Simulation summary

W2NbS2Se2Te2 (P3m1) by DFT-LDA → near-Fermi-level density of states (DOS, window half-width ≈ 0.2 eV) 0.506 states/eV per atom
Ca2 Ge3 La1 Pd1 Pt2 (Amm2), with the lattice vectors of Ca2LaPt2PdSn3 by HSE → near-Fermi-level density of states (DOS, window half-width ≈ 0.2 eV) 0.430 states/eV per atom
Ba1 Mn2 Sn2 (I4/mmm) by r²SCAN → near-Fermi-level density of states (DOS, window half-width ≈ 0.2 eV) 0.221 states/eV per atom, maximum local spin moment 4.099 Bohr magnetons
titanium monosilicide (TiSi) (Cmmm), under uniaxial strain of +1.5% in the [001] direction by GW (G0W0@PBE) → near-Fermi-level density of states (DOS, window half-width ≈ 0.2 eV) 0.520 states/eV per atom, avg. Fermi velocity vF 4.766 10⁵ m/s